In₂Ga₂AlP₅ [R3m] by PBEsol -> bulk modulus 76 GPa
HgTiN2 [P3m1] by AM05 -> bulk modulus 136 GPa
AgAu [P4/mmm] by WC -> bulk modulus 157 GPa
Ga₂AlBN₂P₂ [Pm] by PBEsol -> bulk modulus 135 GPa
ordered Hf₀.₅Zr₀.₅N [C2/m] by PBE -> bulk modulus 256 GPa
WC-type zirconium monotelluride by PBE -> bulk modulus 95 GPa
Mg₂CdZn₃Se₆ [P31m] by PET-OMat-S (machine-learned potential) -> bulk modulus 49 GPa
Ba₂Ca₅ [C2/m] by PET-OMat-S (machine-learned potential) -> bulk modulus 13 GPa
Hf₂ZrS₅Se [Cm] by PBE+D3(BJ) -> bulk modulus 39 GPa
KRbAgAlF6 [F-43m] by PET-MAD-S 1.6 (machine-learned potential) -> bulk modulus 57 GPa
NbVN₂ [Pmm2] by MACE-MPA-0 (machine-learned potential) -> bulk modulus 307 GPa
Y₂TaNbO₈ [P2] by SevenNet-0+D3(BJ) (machine-learned potential) -> bulk modulus 143 GPa